Simulation summary

La at the bcc Mo Σ9 (221)[1-10] symmetric tilt GB, area per solute atom of 0.89 nm²; DFT (r2SCAN) (remark: not checked against measurements); FS segregation energy with the solute staying at the site exposed by cleavage, substitutional site in bulk Mo as zero (negative = bound) -4.79 eV
palladium segregated at the Mo(110)∥TiN(001) coincidence interface, Γ = 1/0.84 atoms/nm², 12:10 interface supercell, twisted by 26.2°, TiN lattice strained -1.9% and -4.1%; DFT (r2SCAN) (remark: not checked against measurements; an idealized interface, with no sites tried inside the TiN; the fracture surfaces are metastable); free-surface segregation energy of a solute from a substitutional site in bulk Mo to the Mo fracture surface (negative if bound) -1.98 eV
Bi at the coincidence-site interface formed by joining Mo(110) to Ru(0001), interfacial solute density of one atom per 1.05 nm², 15:16 surface cells in coincidence at 24.7°, ruthenium layer strained by 3% and 0.9%; DFT (r2SCAN) (remark: not checked against measurements; an idealized interface, with no sites tried inside the Ru); free-surface segregation energy of a solute from a substitutional site in bulk Mo to the Mo fracture surface (negative if bound) -4.18 eV
solute Sb at the Mo(110)/bcc-Ta(110) CSL heterointerface, interfacial solute density of one atom per 0.63 nm², 9:8 surface cells in coincidence at 19.5°, tantalum layer strained by 1.1% and 1.1%; DFT (r2SCAN) (remark: not checked against measurements; an idealized interface, with no sites tried inside the Ta; an atom of the conductor has entered the other material); surface segregation energy of the solute at the Ta fracture surface relative to a substitutional site in bulk Mo (negative = favorable) -3.78 eV